DFT results

Task: estimate the harmonic transition-state theory on rev-vdW-DF2 result for the elementary step *N(CH3)2 + *H2O → *HN(CH3)2 + *OH on the Mo(321) surface (remark: this method missed its lab check on barriers).
Answer: log₁₀(k1/s⁻¹), forward step, per site with θ = 1 for each adsorbed reactant, T = 200 °C 6.7, log₁₀(k1/s⁻¹), forward step, per site with θ = 1 for each adsorbed reactant, T = 300 °C 7.6, log₁₀(k1/s⁻¹), forward step, per site with θ = 1 for each adsorbed reactant, T = 400 °C 8.2 and base-10 logarithm of the per-site reverse rate constant in s⁻¹ at 300 °C and unit coverages 3.9

Task: estimate the optB88-vdW//r2SCAN+rVV10 result for the reaction [C8H17S]* + Mo(CO)6 → [C8H17S]Mo(CO)5* + CO at a full inhibitor layer of 1-octanethiol (bound by OctSH + OH* → C8H17S* + H2O; 4.5 per nm²), less one molecule per cell, on a-Al2O3 with an OH site density of 7.2 sites/nm² (simulation cell cross-section 1.11 nm²) (remark: not checked against measurements; an unconfirmed saddle; one patch of a glass that a learned potential made; the slab has a lower form).
Answer: ETS − E(separated reactants) 1.89 eV and Ea from the adsorbed state 2.50 eV

Task: estimate the DFT (r2SCAN) result for a H–C defect pair (H_i–C_O) in polar orthorhombic hafnium dioxide (Pca21, orthorhombic) (lowest formation energy configuration for each q) (remark: not checked against measurements).
Answer: lowest principal value of the force dipole tensor at defect charge q = +1, Fermi level at the top of the valence band (positive when it dilates the crystal) 3.4 eV, intermediate principal component of the defect elastic dipole in charge state +1, Fermi energy at the valence-band maximum, positive for a defect that expands the host 8.5 eV and highest elastic dipole principal value for the defect with charge +1, Fermi level at the top of the valence band (expansion positive) 15.4 eV

Q: What does HSE06 on r2SCAN+rVV10 geometries give for titanium-doped ZrO2, monoclinic P21/c polymorph, 6.25% cation-site doping (polar-phase (001) in-plane lattice, ε∥ = -1%, this phase in its lowest-energy epitaxial orientation, single quasirandom Zr30Ti2O64 supercell) (remark: not checked against measurements)?
A: The energy above the polar Pca2_1 film is -53.4 meV per formula unit.